Simulation summary

formula & symmetry & case & theory & remark & highest-frequency Γ mode without LO–TO splitting [cm-1] \\
\hline
Sr$_{2}$CN$_{2}$F$_{2}$ & P$\bar{3}$m1 & +1% uniaxial deformation along [1$\bar{1}$00], cell otherwise fixed & SevenNet-l3i5 (machine-learned potential) & without LO-TO splitting & 2130 \\
MgIr$_{2}$In & P4/mmm & - & DFT (PBEsol) & without LO-TO splitting & 307 \\
MoTi$_{3}$N$_{4}$ & Pmmm & - & GFN1-xTB (tight binding) & without LO-TO splitting & 402 \\
Cr$_{2}$MoFe & Fm$\bar{3}$m & constrained to the V$_{2}$MoFe lattice & DFT (PBEsol) & without LO-TO splitting & 233 \\
TiNbMoAl & P4mm & - & hybrid DFT (HSE06) & without LO-TO splitting & 318 \\
LaIrGa$_{3}$ & I4mm & - & DFT (PBEsol) & without LO-TO splitting & 234 \\
Sr$_{2}$InTaO$_{6}$ & C2/m & - & DFT (PBEsol) & without LO-TO splitting & 806 \\
Na$_{2}$SnZrS$_{4}$ & P2/m & - & DFT (r2SCAN) & without LO-TO splitting & 301 \\
Cu$_{2}$InGaSe$_{2}$S$_{2}$ & Fmm2 & - & SevenNet-0 (machine-learned potential) & without LO-TO splitting & 281 \\
Sc$_{4}$GaAlN$_{6}$ & Amm2 & - & DFT (PBEsol) & without LO-TO splitting & 632 \\
Zn$_{2}$Si & Fm$\bar{3}$m & - & DFT (PBEsol) & without LO-TO splitting & 250 \\
TiZr$_{3}$Mo$_{2}$C$_{3}$ & P3m1 & - & DFT (PBEsol) & without LO-TO splitting & 621 \\